Calculated properties

1. Pca2₁ ZrO2 with 6.25% Sc on cation sites, compensated by vacancies on 1.56% of O sites, one Zr30Sc2O63 quasi-random supercell as a single-domain (001) film, equibiaxial strain of +2%, Voigt axes set with 1 on the long axis and 3 on the polarization vector counted from the fluorite structure: r2SCAN+rVV10 frozen-ion piezoelectric constant e33 0.57 C/m², e33^int -2.62 C/m², clamped-ion elastic stiffness C33 402 GPa
2. gas-phase ion-pair formation e⁻ + NMe2Pr → (CH3)2NCHCH2CH3⁺ + H⁻ + e⁻, parent molecule: N,N-dimethylpropylamine: CCSD(T)//ωB97X-D3(BJ) (remark: not checked against measurements) reaction threshold energy from thermochemistry at 0 K 8.21 eV
3. glassy InGaZnO4, Zn atom (neighbours O at 1.88, 1.88 and 1.89 Å; nearest metal Zn at 3.07 Å; 2.21 Å from the defect) at an O vacancy (charge +2; the missing O was bonded to 2 In and 2 Zn; nearest metals Zn at 2.2 Å, In at 2.3 Å, In at 2.4 Å, Zn at 2.5 Å and Zn at 3.4 Å): HSE06 on r2SCAN geometries (remark: such values missed their lab check; a learned potential made the glass) ⁶⁷Zn quadrupole coupling constant (C_Q) 59.0 MHz, electric-field-gradient (EFG) asymmetry η 0.22
4. gallium monophosphide [#216], N substituting for P at an intrinsic stacking fault (ISF) on (111), net charge 0 e: PBEsol on rescaled r2SCAN geometries (VASP) (remark: not checked against measurements) segregation energy at the site closest to the fault plane (negative = bound) 0.026 eV, segregation energy at the lowest-energy site near the fault (negative = bound) 0.008 eV
5. low quartz (silicon(IV) oxide), Ge atom occupying a Si lattice site complexed with a N atom occupying an O lattice site, charge 0, spin 1/2, about C1 symmetry, nucleus: N with 1 Si at 1.71 Å and 1 Ge at 1.80 Å, part of the defect and with the most spin: r2SCAN on HSE06 geometries (remark: in a test radical the isotropic part was over 25% off the all-electron value) a_iso(¹⁴N) 51.3 MHz, b(¹⁴N) in A∥ = a + 2b 40.8 MHz
6. monoclinic hafnium dioxide [#14], Nb atom occupying a Hf lattice site complexed with interstitial N, charge +4, C1 symmetry, local vibrational mode: the 2nd highest of 2: r²SCAN (remark: may lie within the host's longitudinal optical band) mode kinetic energy fraction on the defect N 0.49, modal KE fraction (O neighbour, 1.40 Å from defect N) 0.18, mode KE fraction on one nearby O 0.07, modal KE fraction (O neighbour, 1.44 Å from defect N) 0.05, modal KE fraction (O neighbour, 1.43 Å from defect N) 0.03
7. AlSc [#221], interstitial O: r2SCAN + defect scattering theory (remark: not checked against measurements) specific residual resistivity (dilute limit) 9.85 μΩ cm per at.%
8. metallic rhodium [#225], self-supporting film (orientation (111), thickness 0.66 nm), 3-layer slab: RPBE on rescaled r2SCAN geometries DOS at EF 1.68 states/(eV atom)
9. ruthenium monoaluminide [#221], self-supporting film (orientation (110), thickness 2.95 nm), 14-monolayer film, J ∥ [1-10], 300 K: r²SCAN (remark: not checked against measurements; magnetic here, unlike the bulk, perhaps spuriously; functionals differ widely on its moments) ballistic Landauer conductance per unit width at μ − EF = -0.2 eV 39.7 G₀/nm, ballistic Landauer conductance per unit width at μ − EF = -0.1 eV 37.4 G₀/nm, ballistic Landauer conductance per unit width at μ − EF = +0.1 eV 32.4 G₀/nm, ballistic Landauer conductance per unit width at μ − EF = +0.2 eV 28.8 G₀/nm
10. Br/TiN(100) with 5.6 Br atoms nm⁻² adsorbed on the originally clean surface, periodic surface cell, 0.71 nm² in area: r2SCAN+rVV10 work function 5.79 eV, change in work function from the unmodified surface 2.99 eV
11. H-atom loss on electron ionization of gaseous NiHBr (products: NiBr⁺ + H + 2 e⁻): PBE0-D3(BJ)//ωB97X-D3(BJ) (remark: not checked against measurements; a ground state's spin is unsure) reaction threshold energy from thermochemistry at 0 K 11.15 eV
12. lone Pt adatom on a suspended 1H-MoS2 sheet, one layer thick, with a 21.8° tilt boundary of pentagons and heptagons with S-S bonds, at its adsorption site: r2SCAN+rVV10 Bader effective charge of Pt, positive for electron loss -0.04 e, Pt magnetic moment (Hirshfeld) 0.00 μ_B, total magnetization 0 μ_B, distance of closest approach between Pt and S atoms 2.27 Å, distance of closest approach between Pt and Mo atoms 2.65 Å
13. WO2Cl2* + B* -> WO2Cl* + BCl* on W (110): harmonic transition-state theory on optB88-vdW//rev-vdW-DF2 (remark: the same calculation in rev-vdW-DF2 missed its lab check on barriers; a pose with a barely broken bond is lower) log10 of the forward rate constant in s⁻¹ at 200 °C, per site at unit coverages 7.5, log10 of the forward rate constant in s⁻¹ at 300 °C, per site at unit coverages 8.4, log10 of the forward rate constant in s⁻¹ at 400 °C, per site at unit coverages 9.0
14. polar orthorhombic (Pca21) ZrO2 with Se on 6.25% of the anion sites, unstrained Zr32O60Se4 supercell: r2SCAN+rVV10 mean Born effective charge on Zr atoms 5.37 e, mean Born effective charge on O atoms -2.74 e, mean Born effective charge on Se atoms -1.82 e
15. clean (0001) face of Al2O3 in the alpha phase, F atom (bonded to Al of the surface) of the adsorbed product of the step MoF6 → MoF5* + F*, coverage 0.73 × 10¹⁴ cm⁻²: r2SCAN on r2SCAN+rVV10 geometries (remark: the product may have lower forms) ground-state q_Bader(F) -0.85 e, F Bader charge (core-hole state, incl. hole charge) 0.01 e, screening electrons gained by the adsorbate with the core hole (Bader count, which overstates charge transfer) 0.17
16. tetragonal (P42/nmc) HfO2 with Ce on 12.5% of the cation sites, clamped to the polar phase's (001) plane at +2% biaxial strain, in its own lowest orientation, one quasi-random Hf28Ce4O64 cell: r²SCAN (remark: not checked against measurements; the tetragonal cell is distorted, and is tetragonal only on average) shortest axis of the pseudocubic unit cell 5.164 Å, intermediate axis length of the pseudocubic unit cell 5.187 Å, longest pseudocubic lattice parameter 5.395 Å
17. Ru(0001)-p(2×2)-O (θ = 1/4, hcp sites), surface O atom (bonded to 3 Ru, and to Ti of the adsorbate; 0.1 Å above the adsorbate-free surface's top heavy atom) beside intact adsorbed Ti(NMe2)4, coverage 0.99 × 10¹⁴ cm⁻²: r2SCAN ΔSCF on r2SCAN+rVV10 geometries (remark: its lab check passed, but had no case like this) binding energy of the O 1s photoemission line (zero at the Fermi level, calibrated using one measured line) 530.86 eV
18. Σ9(552)/(-1-12)[1-10] asymmetric tilt grain boundary of fcc iridium: r²SCAN (remark: not checked against measurements; the cut leaves faces that lie above the crystal's plain ones) work of separation into two free surfaces 4.79 J m-2
19. amorphous In-Ga-Zn oxide (In:Ga:Zn = 1:1:2), O atom (bonded to 1 In, 1 Ga and 2 Zn; 3.00 Å from the defect) at an O vacancy (charge +2; the missing O was bonded to 1 In, 1 Ga and 2 Zn; nearest metals Zn at 2.4 Å, In at 2.5 Å, Zn at 2.7 Å, Zn at 2.9 Å and Ga at 3.0 Å): r²SCAN (remark: not checked against measurements; a learned potential made the glass; includes a lasting rearrangement of the glass; without the cell's charged background, about 0.2 eV higher per unit of positive charge; with the core hole its sign may differ) initial-state oxygen 1s core-electron binding energy minus its mean value in the film without defects -0.27 eV, initial-state O 1s core-level binding energy shift relative to the same atom in the defect-free structure 0.45 eV
20. the aqueous cleavage of the Si-Ge bond of SiH2(GeH3)-GeH3 (a cluster model of SiGe) by HF2⁻, 3 further explicit waters, etchant at 1 mol/L, associative path: ωB97M-V/C-PCM//B3LYP-D4 (remark: this method missed its lab check; the change with temperature is unreliable; rough, as its top isn't a saddle; ωB97M-V's barriers for Ge and SiGe are far above those from measured etch rates) log10 of the Eyring rate constant per bond (s⁻¹) at 80 °C and 1 M etchant -0.4
21. reaction Ti(CH3)* → Ti* + CH3* on Si-terminated C49-TiSi2(021) (axes a < c < b): rev-vdW-DF2 (remark: this method puts whole depositions too far uphill) ΔE of reaction with adsorbates at infinite separation -0.34 eV
22. gaseous AsCl, name: arsenic monochloride: binary-encounter-Bethe (BEB) theory on Hartree-Fock orbitals with an ωB97M-V threshold (remark: not checked against measurements) ⟨σ_ion v⟩ for Maxwellian electrons at kT_e = 2 eV 3.7e-16 m³/s, ⟨σ_ion v⟩ for Maxwellian electrons at kT_e = 3 eV 2.5e-15 m³/s, ⟨σ_ion v⟩ for Maxwellian electrons at kT_e = 5 eV 1.4e-14 m³/s, ⟨σ_ion v⟩ for Maxwellian electrons at kT_e = 10 eV 6.1e-14 m³/s
23. Mn atom loss on electron ionization of gas-phase Mn(OAc) (giving rearranged OAc⁺ + 2e⁻): CCSD(T)//ωB97X-D3(BJ) (remark: not checked against measurements) reaction threshold energy from thermochemistry at 0 K 11.48 eV
24. reaction H2SO4 + Sn(OH)3(OSn(OH)3) → Sn(OH)3(OS(O)2(OH)) + Sn(OH)4 in aqueous solution, 1 M in pure H2O, no dissociation, no explicit solvent waters: r2SCAN-D4/SMD//B3LYP-D4 (remark: checked against only a few measurements) Gibbs free energy of reaction at 25 °C -21.8 kJ/mol
25. amorphous In-Ga-Zn-O (In:Ga:Zn = 2:2:1), O atom (of a hydroxyl; neighbours Zn at 1.99 Å (which has 4 O), In at 2.16 Å (6 O), In at 2.51 Å (6 O); H at 0.971 Å; 0.97 Å from the defect) at interstitial H (charge +1; as a hydroxyl; nearest metals Zn at 2.3 Å, In at 2.5 Å, Zn at 2.6 Å, In at 2.6 Å and In at 2.8 Å): HSE06 ΔSCF on r2SCAN geometries (remark: a learned potential made the glass; without the cell's charged background, about 0.2 eV higher per unit of positive charge) O 1s core-level binding energy shift relative to the O average in the defect-free film 1.27 eV
26. lithium–platinum neutral-atom pair in isolation, energetically lowest electronic state obtained: scalar-relativistic r2SCAN E_HOMO at R = 0.9 Å -4.10 eV, E_HOMO at R = 1 Å -4.34 eV, E_HOMO at R = 1.1 Å -4.68 eV, E_HOMO at R = 1.2 Å -5.03 eV, E_HOMO at R = 1.3 Å -5.31 eV, E_HOMO at R = 1.4 Å -5.39 eV
27. SiMe3Cl adsorbed on a free monolayer of MoS2, undissociated, 0.72 molecules/nm²: RPA+rSE@PBEsol//r2SCAN+rVV10 (remark: not checked against measurements) adsorption energy (negative if bound) -0.36 eV
28. antiparallel ZrSe2 homobilayer with the stacking sequence AbC AcB, stacking written from the bottom layer up, anion sites capitalized: rev-vdW-DF2 (remark: not checked against measurements) absolute VBM position (referenced to the vacuum above) -5.657 eV, energy of the conduction band bottom with the top-side vacuum level set to zero -5.340 eV
29. reactant complex of the gas-phase reaction HfCpCl3 + Si(OH)(OSiH3)3 → HfCp(OH)Cl2 + SiCl(OSiH3)3, singlet; second reactant: a molecular model of a lone silanol; surface modeled: silica: ωB97X-D3(BJ) molar entropy at 298 K and 1 bar referenced to the isolated reactants -229.4 J/(mol K), overall charge on the first reactant's atoms by Hirshfeld (stockholder) partitioning -0.06 e
30. Mn (single atom) / free-standing pristine 1L 1T-ZrS2: RPBE on r2SCAN+rVV10 geometries (remark: the same calculation in r2SCAN+rVV10 missed its lab check; may not be converged) Eb at the lowest-energy site, relative to the free atom (positive = bound) 2.48 eV, saddle-point energy for permeation relative to the free atom 0.04 eV
31. interstitial carbon close to the interface of SiO2 with the (11-20) face of 4H-SiC, at a depth of 4.7 Å in amorphous SiO2 from interface 1, first shell of 2 O + 1 Si for defect charge +2 and 1 O + 2 Si for -2: HISS (remark: one site in one model; shallow levels aren't counted; includes a wider rearrangement of the stack) q(EF = E_VBM), 4H-SiC 2 e, equilibrium charge state at EF = EC in 4H-SiC -1 e
32. P-4m2 phase of Si3Ge with indium substituted for 2.08% of its germanium atoms (2.5×10²⁰ dopants per cm³), ordered alloy phase, periodic dopants in the neutral charge state, undoped r2SCAN lattice vectors, spin-orbit effects omitted: r²SCAN (remark: not checked against measurements) Fermi level position below the valence band maximum of the undoped host at the same hole concentration with a jellium background 0.147 eV